Calculated properties

At the r2SCAN+rVV10 level, the reaction H(g) + SiH3* → SiH2* + H2(g) (abstraction by a radical) at a surface C atom at a step's edge on stepped 4H-SiC(0001) surface with bilayer steps, H-terminated except at the reaction site (H adsorbed on a neighbouring C atom, 2.62 nm² slab cell) shows a ZPE contribution to the overall reaction energy, with reactants and products both at infinite separation of 0.00 eV.
At the r2SCAN+rVV10 level, the reaction H(g) + H* → H2(g) (abstraction by a radical) at a surface Si atom on H/Si(001)-(2×1) with one subsurface Ge atom under the active site (lateral cell area of 2.36 nm²) shows a ZPE contribution to the overall reaction energy, with reactants and products both at infinite separation of 0.06 eV.
According to r2SCAN+rVV10, the reaction SiH2CH3* + H* → SiH2* + CH4(g) (elimination from an adsorbed fragment; the group's CH3 leaves with the other site's H) at two bonded surface atoms (Si-SiH2CH3 and Si-H) on otherwise H-covered Si(110) (1.25 nm² cell) (remark: other bonds change too; the path's product lies well above the lowest) has a zero-point correction to the reaction energy (to the separated products) of -0.01 eV.
According to r2SCAN+rVV10, the reaction O-H* + (O)2Sn(NMe2)2* → (O)3Sn(NMe2)* + HNMe2 (later ligand exchange; following O-H* + Sn(NMe2)4 → O-Sn(NMe2)3* + HNMe2 and then O-H* + O-Sn(NMe2)3* → (O)2Sn(NMe2)2* + HNMe2; the grafted Sn is bonded to two O of the surface) on a-SiO2 surface, OH coverage 4.1 nm⁻² (lateral cell area of 1.45 nm²) (remark: may be largely strain; one patch of a glass that a learned potential made) has a change in zero-point energy on reaction to the separated products of -0.03 eV.
At the r2SCAN+rVV10 level, the etch step *RuCl + *Cl → RuCl2(g) (the Ru is an adatom, and takes Cl from the terrace) on Ru(0001) with 1.0×10¹⁴ Cl/cm² on its terrace (A = 1.01 nm² per surface cell) (remark: the open-shell product is less sure) shows a zero-point vibrational energy correction to the reaction energy, final state the separated products of -0.05 eV.
At the r2SCAN+rVV10 level, the etch step (*N)2SiF2 + HF(g) + NH3(g) → (*N)SiF3 + *NH + NH3(g) (HF breaking the Si-N back bond, with NH3 as the proton's relay; once the site has reacted with 1 HF) on a-Si3N4 surface model with 4.3 NH2 sites and 4.3 NH sites per nm² (fourfold-coordinated Si, initially 1.59/1.61 Å from its F neighbors and 1.73/1.75 Å from its N neighbors, 1.75 Å bond dissociates, 1.16 nm² simulation cell) (remark: its edge-sharing tetrahedra may be unusually reactive; one patch of a glass that a learned potential made; one site of one small amorphous model; the surface is metastable, as it has a lower form) shows a zero-point vibrational energy (ZPVE) correction to the reaction energy, with reactants and products at infinite separation of 0.13 eV.
At the r2SCAN+rVV10 level, the etch step (*Ge)2(*GeH)GeH + H(g) → (*Ge)2GeH2 + *GeH• (H• breaking the Ge-Ge dimer bond) on H-terminated Ge(100)-(2×1) (one H per dimer atom) (1.28 nm² slab model) shows a ZPE correction to the reaction energy (separated reactants → product) of 0.17 eV.
According to r2SCAN+rVV10, the etch step *GaF2 + *N + HF(g) + HF(g) → *GaF2-F + *N-H + HF(g) (HF splitting its H-F bond over GaF2 and N, with a second HF as the proton's relay) on GaN(0001), with three F for every four top Ga atoms (A = 1.05 nm² per surface cell) (remark: other bonds change too; the polar slab has an unscreened field; the product isn't quite the equation's) has a ZPE(separated products) − ZPE(separated reactants) of 0.11 eV.
According to r2SCAN+rVV10, the ligand transfer O* + SF4 → O-SF3* + F*, which hands F to a top Hf atom (originally bonded to 5 O) on a-HfO2 surface, no adsorbates (A = 1.19 nm² per surface cell) (remark: one patch of a glass that a learned potential made) has a zero-point energy correction to the reaction energy, from separated reactants to product of 0.02 eV.
At the r2SCAN+rVV10 level, the reaction O-H* + O-HfCl3* → (O)2HfCl2* + HCl (later ligand exchange; following O-H* + HfCl4 → O-HfCl3* + HCl; the grafted Hf is bonded to two O and one OH of the surface) on hydroxylated monoclinic ZrO2(-111) with 4.5 bridging OH/nm² (lateral cell area of 1.33 nm²) shows a change in zero-point energy on reaction to the separated products of -0.16 eV.
At the r2SCAN+rVV10 level, the etch step *MoOF2 + *F → MoOF3(g) (the Mo is an adatom, and takes F from the terrace) on Mo(110) with 8.0×10¹⁴ F/cm² on its terrace (A = 1.12 nm² per surface cell) (remark: the open-shell product is less sure) shows a zero-point vibrational energy correction to the reaction energy, final state the separated products of -0.04 eV.
At the r2SCAN+rVV10 level, the etch step *AlBr + *Br → AlBr2(g) (the Al is an adatom, and takes Br from the terrace) on NiAl(110) with 1.1 Br per nm² on its terrace (0.92 nm² cell) (remark: the open-shell product is less sure) shows a zero-point vibrational energy correction to the reaction energy, final state the separated products of -0.03 eV.